Relaxed structures from a DFT study of H2 adsorbed on Ir(111) precovered with 7.8 NH per nm²

They can include metastable forms and reference structures, such as a clean host or a free molecule. Learned potentials proposed many of the starting structures, and made any amorphous part.

A slab (H10Ir96N8), relaxed in rev-vdW-DF2 with the first 64 atoms held:
114
Lattice="10.9144 0 0 -5.4572 9.4522 0 0 0 27.5" pbc="T T F"
Ir 1.364 0.788 6
Ir 4.093 0.788 6
Ir 6.822 0.788 6
Ir 9.55 0.788 6
Ir 0 3.151 6
Ir 2.729 3.151 6
Ir 5.457 3.151 6
Ir 8.186 3.151 6
Ir -1.364 5.514 6
Ir 1.364 5.514 6
Ir 4.093 5.514 6
Ir 6.822 5.514 6
Ir -2.729 7.877 6
Ir 0 7.877 6
Ir 2.729 7.877 6
Ir 5.457 7.877 6
Ir 0 0 8.228
Ir 2.729 0 8.228
Ir 5.457 0 8.228
Ir 8.186 0 8.228
Ir -1.364 2.363 8.228
Ir 1.364 2.363 8.228
Ir 4.093 2.363 8.228
Ir 6.822 2.363 8.228
Ir -2.729 4.726 8.228
Ir 0 4.726 8.228
Ir 2.729 4.726 8.228
Ir 5.457 4.726 8.228
Ir -4.093 7.089 8.228
Ir -1.364 7.089 8.228
Ir 1.364 7.089 8.228
Ir 4.093 7.089 8.228
Ir 0 1.575 10.456
Ir 2.729 1.575 10.456
Ir 5.457 1.575 10.456
Ir 8.186 1.575 10.456
Ir -1.364 3.938 10.456
Ir 1.364 3.938 10.456
Ir 4.093 3.938 10.456
Ir 6.822 3.938 10.456
Ir -2.729 6.301 10.456
Ir 0 6.301 10.456
Ir 2.729 6.301 10.456
Ir 5.457 6.301 10.456
Ir -4.093 8.665 10.456
Ir -1.364 8.665 10.456
Ir 1.364 8.665 10.456
Ir 4.093 8.665 10.456
Ir 1.364 0.788 12.684
Ir 4.093 0.788 12.684
Ir 6.822 0.788 12.684
Ir 9.55 0.788 12.684
Ir 0 3.151 12.684
Ir 2.729 3.151 12.684
Ir 5.457 3.151 12.684
Ir 8.186 3.151 12.684
Ir -1.364 5.514 12.684
Ir 1.364 5.514 12.684
Ir 4.093 5.514 12.684
Ir 6.822 5.514 12.684
Ir -2.729 7.877 12.684
Ir 0 7.877 12.684
Ir 2.729 7.877 12.684
Ir 5.457 7.877 12.684
Ir 2.748 0.001 14.921
Ir 8.178 0.006 14.921
Ir -1.357 2.358 14.867
Ir 1.373 2.353 14.926
Ir 4.085 2.351 14.874
Ir 6.825 2.356 14.906
Ir -2.717 4.741 14.901
Ir -0.005 4.735 14.913
Ir 2.743 4.736 14.901
Ir 5.453 4.72 14.875
Ir -4.091 7.109 14.915
Ir -1.361 7.076 14.92
Ir 1.364 7.093 14.885
Ir 4.099 7.071 14.902
Ir -5.447 9.45 14.92
Ir 0.007 9.451 14.936
Ir 5.492 1.595 17.128
Ir 8.175 1.599 17.114
Ir -1.36 3.908 17.104
Ir 4.113 3.921 17.113
Ir 6.81 3.92 17.089
Ir 1.379 3.958 17.059
Ir 5.469 6.263 17.139
Ir 4.113 8.62 17.075
Ir -0.038 1.587 17.194
Ir 2.773 1.607 17.222
Ir -4.165 8.674 17.222
Ir -1.31 8.674 17.187
Ir -2.7 6.199 17.256
Ir -0.008 6.237 17.294
Ir 2.822 6.246 17.315
Ir 1.425 8.726 17.277
N 1.344 0.84 18.442
N 9.478 2.395 18.442
N 6.766 5.403 18.441
N -2.737 7.865 18.375
N 4.189 2.411 18.451
N 1.402 5.371 18.474
N 0.028 7.903 18.454
N 2.861 7.92 18.465
H -2.725 7.889 19.401
H 1.316 0.842 19.468
H 4.205 2.421 19.476
H 9.482 2.389 19.468
H 1.396 5.337 19.498
H 6.76 5.379 19.465
H -0.002 7.924 19.48
H 2.877 7.951 19.489
H 6.833 2.727 20.127
H 6.831 2.837 20.876

A slab (H10Ir96N8), relaxed in rev-vdW-DF2 with the first 64 atoms held:
114
Lattice="10.9144 0 0 -5.4572 9.4522 0 0 0 27.5" pbc="T T F"
Ir 1.364 0.788 6
Ir 4.093 0.788 6
Ir 6.822 0.788 6
Ir 9.55 0.788 6
Ir 0 3.151 6
Ir 2.729 3.151 6
Ir 5.457 3.151 6
Ir 8.186 3.151 6
Ir -1.364 5.514 6
Ir 1.364 5.514 6
Ir 4.093 5.514 6
Ir 6.822 5.514 6
Ir -2.729 7.877 6
Ir 0 7.877 6
Ir 2.729 7.877 6
Ir 5.457 7.877 6
Ir 0 0 8.228
Ir 2.729 0 8.228
Ir 5.457 0 8.228
Ir 8.186 0 8.228
Ir -1.364 2.363 8.228
Ir 1.364 2.363 8.228
Ir 4.093 2.363 8.228
Ir 6.822 2.363 8.228
Ir -2.729 4.726 8.228
Ir 0 4.726 8.228
Ir 2.729 4.726 8.228
Ir 5.457 4.726 8.228
Ir -4.093 7.089 8.228
Ir -1.364 7.089 8.228
Ir 1.364 7.089 8.228
Ir 4.093 7.089 8.228
Ir 0 1.575 10.456
Ir 2.729 1.575 10.456
Ir 5.457 1.575 10.456
Ir 8.186 1.575 10.456
Ir -1.364 3.938 10.456
Ir 1.364 3.938 10.456
Ir 4.093 3.938 10.456
Ir 6.822 3.938 10.456
Ir -2.729 6.301 10.456
Ir 0 6.301 10.456
Ir 2.729 6.301 10.456
Ir 5.457 6.301 10.456
Ir -4.093 8.665 10.456
Ir -1.364 8.665 10.456
Ir 1.364 8.665 10.456
Ir 4.093 8.665 10.456
Ir 1.364 0.788 12.684
Ir 4.093 0.788 12.684
Ir 6.822 0.788 12.684
Ir 9.55 0.788 12.684
Ir 0 3.151 12.684
Ir 2.729 3.151 12.684
Ir 5.457 3.151 12.684
Ir 8.186 3.151 12.684
Ir -1.364 5.514 12.684
Ir 1.364 5.514 12.684
Ir 4.093 5.514 12.684
Ir 6.822 5.514 12.684
Ir -2.729 7.877 12.684
Ir 0 7.877 12.684
Ir 2.729 7.877 12.684
Ir 5.457 7.877 12.684
Ir -0.001 0.009 14.899
Ir 5.456 0.009 14.9
Ir -1.352 2.36 14.922
Ir 1.378 2.362 14.872
Ir 4.105 2.36 14.922
Ir 6.835 2.362 14.872
Ir 0.004 4.736 14.896
Ir 2.725 4.708 14.919
Ir 5.461 4.736 14.896
Ir 8.182 4.708 14.919
Ir -1.374 7.089 14.873
Ir 1.361 7.085 14.922
Ir 4.083 7.088 14.873
Ir 6.818 7.085 14.922
Ir -2.724 9.435 14.917
Ir 2.733 9.435 14.916
Ir 2.779 1.546 17.113
Ir 8.236 1.545 17.111
Ir 1.37 3.933 17.137
Ir 6.827 3.934 17.137
Ir -2.759 6.267 17.117
Ir 2.699 6.267 17.117
Ir -1.351 8.655 17.136
Ir 4.106 8.655 17.134
Ir -0.013 1.549 17.235
Ir 5.444 1.549 17.239
Ir -1.441 3.868 17.24
Ir 4.017 3.869 17.239
Ir 0.033 6.275 17.245
Ir 5.49 6.276 17.245
Ir -4.003 8.603 17.241
Ir 1.455 8.604 17.241
N 1.463 0.786 18.415
N 6.922 0.786 18.416
N 0.035 3.164 18.431
N 5.492 3.165 18.432
N -1.438 5.503 18.415
N 4.019 5.504 18.415
N -0.011 7.889 18.431
N 5.445 7.89 18.432
H 1.454 0.788 19.44
H 6.92 0.788 19.441
H -1.439 5.502 19.44
H 4.017 5.503 19.44
H 0.015 3.147 19.456
H 5.475 3.152 19.457
H 0.001 7.882 19.456
H 5.454 7.885 19.457
H 9.55 0.92 20.144
H 9.577 0.927 20.901

A slab (H10Ir96N8), relaxed in rev-vdW-DF2 with the first 64 atoms held:
114
Lattice="10.9144 0 0 -5.4572 9.4522 0 0 0 27.5" pbc="T T F"
Ir 1.364 0.788 6
Ir 4.093 0.788 6
Ir 6.822 0.788 6
Ir 9.55 0.788 6
Ir 0 3.151 6
Ir 2.729 3.151 6
Ir 5.457 3.151 6
Ir 8.186 3.151 6
Ir -1.364 5.514 6
Ir 1.364 5.514 6
Ir 4.093 5.514 6
Ir 6.822 5.514 6
Ir -2.729 7.877 6
Ir 0 7.877 6
Ir 2.729 7.877 6
Ir 5.457 7.877 6
Ir 0 0 8.228
Ir 2.729 0 8.228
Ir 5.457 0 8.228
Ir 8.186 0 8.228
Ir -1.364 2.363 8.228
Ir 1.364 2.363 8.228
Ir 4.093 2.363 8.228
Ir 6.822 2.363 8.228
Ir -2.729 4.726 8.228
Ir 0 4.726 8.228
Ir 2.729 4.726 8.228
Ir 5.457 4.726 8.228
Ir -4.093 7.089 8.228
Ir -1.364 7.089 8.228
Ir 1.364 7.089 8.228
Ir 4.093 7.089 8.228
Ir 0 1.575 10.456
Ir 2.729 1.575 10.456
Ir 5.457 1.575 10.456
Ir 8.186 1.575 10.456
Ir -1.364 3.938 10.456
Ir 1.364 3.938 10.456
Ir 4.093 3.938 10.456
Ir 6.822 3.938 10.456
Ir -2.729 6.301 10.456
Ir 0 6.301 10.456
Ir 2.729 6.301 10.456
Ir 5.457 6.301 10.456
Ir -4.093 8.665 10.456
Ir -1.364 8.665 10.456
Ir 1.364 8.665 10.456
Ir 4.093 8.665 10.456
Ir 1.364 0.788 12.684
Ir 4.093 0.788 12.684
Ir 6.822 0.788 12.684
Ir 9.55 0.788 12.684
Ir 0 3.151 12.684
Ir 2.729 3.151 12.684
Ir 5.457 3.151 12.684
Ir 8.186 3.151 12.684
Ir -1.364 5.514 12.684
Ir 1.364 5.514 12.684
Ir 4.093 5.514 12.684
Ir 6.822 5.514 12.684
Ir -2.729 7.877 12.684
Ir 0 7.877 12.684
Ir 2.729 7.877 12.684
Ir 5.457 7.877 12.684
Ir -0.005 0.007 14.899
Ir 5.452 0.008 14.899
Ir 4.09 2.35 14.91
Ir 1.369 2.383 14.913
Ir 6.825 2.383 14.913
Ir 9.548 2.35 14.909
Ir -0.005 4.737 14.894
Ir 2.726 4.72 14.943
Ir 5.452 4.736 14.894
Ir 8.183 4.72 14.942
Ir -4.086 7.076 14.921
Ir -1.361 7.075 14.891
Ir 1.372 7.076 14.921
Ir 4.096 7.075 14.89
Ir -2.717 9.449 14.877
Ir 2.74 9.45 14.877
Ir -1.376 3.87 17.11
Ir 4.082 3.87 17.109
Ir -4.073 8.698 17.062
Ir -1.361 8.652 17.098
Ir 1.385 8.698 17.063
Ir 4.096 8.653 17.096
Ir 2.734 1.556 17.157
Ir 8.191 1.556 17.155
Ir -2.674 6.309 17.196
Ir 0 6.33 17.222
Ir 2.783 6.309 17.197
Ir 5.457 6.33 17.223
Ir -0.061 1.499 17.278
Ir 5.395 1.498 17.282
Ir 1.403 3.914 17.278
Ir 6.86 3.915 17.277
N 1.416 0.71 18.442
N 6.876 0.71 18.443
N -0.062 3.135 18.444
N 5.396 3.137 18.445
N 1.406 5.554 18.449
N 6.863 5.554 18.449
N -1.357 7.176 18.472
N 4.099 7.177 18.47
H 1.411 0.694 19.466
H 6.88 0.694 19.467
H -0.078 3.131 19.47
H 5.381 3.137 19.47
H 1.422 5.588 19.475
H 6.878 5.588 19.475
H -1.375 7.158 19.498
H 4.083 7.168 19.497
H 9.64 0.315 20.15
H 9.653 0.245 20.904

A slab (H10Ir96N8), relaxed in rev-vdW-DF2 with the first 64 atoms held:
114
Lattice="10.9144 0 0 -5.4572 9.4522 0 0 0 27.5" pbc="T T F"
Ir 1.364 0.788 6
Ir 4.093 0.788 6
Ir 6.822 0.788 6
Ir 9.55 0.788 6
Ir 0 3.151 6
Ir 2.729 3.151 6
Ir 5.457 3.151 6
Ir 8.186 3.151 6
Ir -1.364 5.514 6
Ir 1.364 5.514 6
Ir 4.093 5.514 6
Ir 6.822 5.514 6
Ir -2.729 7.877 6
Ir 0 7.877 6
Ir 2.729 7.877 6
Ir 5.457 7.877 6
Ir 0 0 8.228
Ir 2.729 0 8.228
Ir 5.457 0 8.228
Ir 8.186 0 8.228
Ir -1.364 2.363 8.228
Ir 1.364 2.363 8.228
Ir 4.093 2.363 8.228
Ir 6.822 2.363 8.228
Ir -2.729 4.726 8.228
Ir 0 4.726 8.228
Ir 2.729 4.726 8.228
Ir 5.457 4.726 8.228
Ir -4.093 7.089 8.228
Ir -1.364 7.089 8.228
Ir 1.364 7.089 8.228
Ir 4.093 7.089 8.228
Ir 0 1.575 10.456
Ir 2.729 1.575 10.456
Ir 5.457 1.575 10.456
Ir 8.186 1.575 10.456
Ir -1.364 3.938 10.456
Ir 1.364 3.938 10.456
Ir 4.093 3.938 10.456
Ir 6.822 3.938 10.456
Ir -2.729 6.301 10.456
Ir 0 6.301 10.456
Ir 2.729 6.301 10.456
Ir 5.457 6.301 10.456
Ir -4.093 8.665 10.456
Ir -1.364 8.665 10.456
Ir 1.364 8.665 10.456
Ir 4.093 8.665 10.456
Ir 1.364 0.788 12.684
Ir 4.093 0.788 12.684
Ir 6.822 0.788 12.684
Ir 9.55 0.788 12.684
Ir 0 3.151 12.684
Ir 2.729 3.151 12.684
Ir 5.457 3.151 12.684
Ir 8.186 3.151 12.684
Ir -1.364 5.514 12.684
Ir 1.364 5.514 12.684
Ir 4.093 5.514 12.684
Ir 6.822 5.514 12.684
Ir -2.729 7.877 12.684
Ir 0 7.877 12.684
Ir 2.729 7.877 12.684
Ir 5.457 7.877 12.684
Ir -0.005 0.008 14.899
Ir 5.452 0.008 14.899
Ir 1.368 2.383 14.912
Ir 4.09 2.35 14.909
Ir 6.825 2.382 14.912
Ir 9.547 2.35 14.909
Ir -0.005 4.737 14.894
Ir 2.726 4.721 14.942
Ir 5.452 4.737 14.894
Ir 8.183 4.721 14.942
Ir -4.086 7.077 14.922
Ir -1.362 7.076 14.891
Ir 1.371 7.076 14.921
Ir 4.096 7.076 14.891
Ir -2.717 9.45 14.877
Ir 2.74 9.449 14.877
Ir -1.376 3.871 17.109
Ir 4.081 3.871 17.109
Ir -4.073 8.699 17.064
Ir -1.361 8.653 17.098
Ir 1.384 8.699 17.062
Ir 4.096 8.653 17.098
Ir 2.734 1.558 17.154
Ir 8.191 1.556 17.156
Ir -2.675 6.31 17.198
Ir -0.002 6.331 17.223
Ir 2.782 6.309 17.196
Ir 5.457 6.33 17.224
Ir -0.063 1.5 17.28
Ir 5.395 1.498 17.28
Ir 1.402 3.916 17.277
Ir 6.859 3.913 17.274
N 1.417 0.715 18.44
N 6.874 0.71 18.442
N -0.062 3.138 18.444
N 5.395 3.136 18.444
N 6.863 5.548 18.448
N 1.405 5.554 18.449
N -1.358 7.177 18.473
N 4.097 7.176 18.471
H 1.418 0.709 19.464
H 6.875 0.695 19.466
H -0.077 3.137 19.469
H 5.38 3.136 19.469
H 1.422 5.588 19.475
H 6.879 5.574 19.473
H -1.375 7.159 19.499
H 4.081 7.158 19.497
H -4.329 7.93 20.165
H -4.353 7.893 20.92

A slab (H10Ir96N8), relaxed in rev-vdW-DF2 with the first 64 atoms held:
114
Lattice="10.9144 0 0 -5.4572 9.4522 0 0 0 27.5" pbc="T T F"
Ir 1.364 0.788 6
Ir 4.093 0.788 6
Ir 6.822 0.788 6
Ir 9.55 0.788 6
Ir 0 3.151 6
Ir 2.729 3.151 6
Ir 5.457 3.151 6
Ir 8.186 3.151 6
Ir -1.364 5.514 6
Ir 1.364 5.514 6
Ir 4.093 5.514 6
Ir 6.822 5.514 6
Ir -2.729 7.877 6
Ir 0 7.877 6
Ir 2.729 7.877 6
Ir 5.457 7.877 6
Ir 0 0 8.228
Ir 2.729 0 8.228
Ir 5.457 0 8.228
Ir 8.186 0 8.228
Ir -1.364 2.363 8.228
Ir 1.364 2.363 8.228
Ir 4.093 2.363 8.228
Ir 6.822 2.363 8.228
Ir -2.729 4.726 8.228
Ir 0 4.726 8.228
Ir 2.729 4.726 8.228
Ir 5.457 4.726 8.228
Ir -4.093 7.089 8.228
Ir -1.364 7.089 8.228
Ir 1.364 7.089 8.228
Ir 4.093 7.089 8.228
Ir 0 1.575 10.456
Ir 2.729 1.575 10.456
Ir 5.457 1.575 10.456
Ir 8.186 1.575 10.456
Ir -1.364 3.938 10.456
Ir 1.364 3.938 10.456
Ir 4.093 3.938 10.456
Ir 6.822 3.938 10.456
Ir -2.729 6.301 10.456
Ir 0 6.301 10.456
Ir 2.729 6.301 10.456
Ir 5.457 6.301 10.456
Ir -4.093 8.665 10.456
Ir -1.364 8.665 10.456
Ir 1.364 8.665 10.456
Ir 4.093 8.665 10.456
Ir 1.364 0.788 12.684
Ir 4.093 0.788 12.684
Ir 6.822 0.788 12.684
Ir 9.55 0.788 12.684
Ir 0 3.151 12.684
Ir 2.729 3.151 12.684
Ir 5.457 3.151 12.684
Ir 8.186 3.151 12.684
Ir -1.364 5.514 12.684
Ir 1.364 5.514 12.684
Ir 4.093 5.514 12.684
Ir 6.822 5.514 12.684
Ir -2.729 7.877 12.684
Ir 0 7.877 12.684
Ir 2.729 7.877 12.684
Ir 5.457 7.877 12.684
Ir -0.005 0.008 14.899
Ir 5.452 0.007 14.899
Ir 1.368 2.383 14.913
Ir 4.09 2.35 14.909
Ir 6.826 2.382 14.912
Ir 9.547 2.35 14.909
Ir -0.005 4.737 14.894
Ir 2.726 4.721 14.942
Ir 5.452 4.737 14.894
Ir 8.183 4.72 14.942
Ir -4.086 7.076 14.922
Ir -1.361 7.075 14.892
Ir 1.372 7.076 14.921
Ir 4.097 7.075 14.891
Ir -2.717 9.45 14.877
Ir 2.74 9.449 14.877
Ir -1.376 3.871 17.108
Ir 4.082 3.871 17.109
Ir -4.073 8.699 17.064
Ir -1.361 8.652 17.099
Ir 1.385 8.698 17.062
Ir 4.097 8.652 17.099
Ir 2.734 1.557 17.155
Ir 8.191 1.555 17.156
Ir -2.674 6.309 17.198
Ir -0.001 6.33 17.223
Ir 2.783 6.309 17.196
Ir 5.457 6.33 17.225
Ir -0.063 1.499 17.279
Ir 5.395 1.497 17.28
Ir 1.403 3.916 17.277
Ir 6.86 3.912 17.274
N 1.418 0.715 18.441
N 6.875 0.709 18.442
N -0.062 3.137 18.444
N 5.395 3.136 18.444
N 6.864 5.546 18.448
N 1.405 5.554 18.449
N -1.358 7.176 18.473
N 4.098 7.176 18.472
H 1.419 0.707 19.465
H 6.875 0.694 19.466
H -0.077 3.137 19.469
H 5.381 3.137 19.469
H 1.422 5.587 19.475
H 6.879 5.574 19.473
H -1.376 7.159 19.499
H 4.081 7.158 19.498
H -4.259 7.915 20.156
H -4.264 7.865 20.912

A slab (H8Ir96N8), relaxed in rev-vdW-DF2 with the first 64 atoms held:
112
Lattice="10.9144 0 0 -5.4572 9.4522 0 0 0 27.5" pbc="T T F"
Ir 1.364 0.788 6
Ir 4.093 0.788 6
Ir 6.822 0.788 6
Ir 9.55 0.788 6
Ir 0 3.151 6
Ir 2.729 3.151 6
Ir 5.457 3.151 6
Ir 8.186 3.151 6
Ir -1.364 5.514 6
Ir 1.364 5.514 6
Ir 4.093 5.514 6
Ir 6.822 5.514 6
Ir -2.729 7.877 6
Ir 0 7.877 6
Ir 2.729 7.877 6
Ir 5.457 7.877 6
Ir 0 0 8.228
Ir 2.729 0 8.228
Ir 5.457 0 8.228
Ir 8.186 0 8.228
Ir -1.364 2.363 8.228
Ir 1.364 2.363 8.228
Ir 4.093 2.363 8.228
Ir 6.822 2.363 8.228
Ir -2.729 4.726 8.228
Ir 0 4.726 8.228
Ir 2.729 4.726 8.228
Ir 5.457 4.726 8.228
Ir -4.093 7.089 8.228
Ir -1.364 7.089 8.228
Ir 1.364 7.089 8.228
Ir 4.093 7.089 8.228
Ir 0 1.575 10.456
Ir 2.729 1.575 10.456
Ir 5.457 1.575 10.456
Ir 8.186 1.575 10.456
Ir -1.364 3.938 10.456
Ir 1.364 3.938 10.456
Ir 4.093 3.938 10.456
Ir 6.822 3.938 10.456
Ir -2.729 6.301 10.456
Ir 0 6.301 10.456
Ir 2.729 6.301 10.456
Ir 5.457 6.301 10.456
Ir -4.093 8.665 10.456
Ir -1.364 8.665 10.456
Ir 1.364 8.665 10.456
Ir 4.093 8.665 10.456
Ir 1.364 0.788 12.684
Ir 4.093 0.788 12.684
Ir 6.822 0.788 12.684
Ir 9.55 0.788 12.684
Ir 0 3.151 12.684
Ir 2.729 3.151 12.684
Ir 5.457 3.151 12.684
Ir 8.186 3.151 12.684
Ir -1.364 5.514 12.684
Ir 1.364 5.514 12.684
Ir 4.093 5.514 12.684
Ir 6.822 5.514 12.684
Ir -2.729 7.877 12.684
Ir 0 7.877 12.684
Ir 2.729 7.877 12.684
Ir 5.457 7.877 12.684
Ir -0.001 0.009 14.899
Ir 5.456 0.009 14.9
Ir -1.352 2.36 14.922
Ir 1.378 2.362 14.872
Ir 4.105 2.36 14.922
Ir 6.835 2.362 14.872
Ir 0.004 4.736 14.896
Ir 2.725 4.708 14.919
Ir 5.461 4.736 14.896
Ir 8.182 4.708 14.919
Ir -1.374 7.089 14.873
Ir 1.361 7.085 14.922
Ir 4.083 7.088 14.873
Ir 6.818 7.085 14.922
Ir -2.724 9.435 14.917
Ir 2.733 9.435 14.916
Ir 2.779 1.546 17.113
Ir 8.236 1.545 17.111
Ir 1.37 3.933 17.137
Ir 6.827 3.934 17.137
Ir -2.759 6.267 17.117
Ir 2.699 6.267 17.117
Ir -1.351 8.655 17.136
Ir 4.106 8.655 17.134
Ir -0.013 1.549 17.235
Ir 5.444 1.549 17.239
Ir -1.441 3.868 17.24
Ir 4.017 3.869 17.239
Ir 0.033 6.275 17.245
Ir 5.49 6.276 17.245
Ir -4.003 8.603 17.241
Ir 1.455 8.604 17.241
N 1.463 0.786 18.415
N 6.922 0.786 18.416
N 0.035 3.164 18.431
N 5.492 3.165 18.432
N -1.438 5.503 18.415
N 4.019 5.504 18.415
N -0.011 7.889 18.431
N 5.445 7.89 18.432
H 1.454 0.788 19.44
H 6.92 0.788 19.441
H -1.439 5.502 19.44
H 4.017 5.503 19.44
H 0.015 3.147 19.456
H 5.475 3.152 19.457
H 0.001 7.882 19.456
H 5.454 7.885 19.457
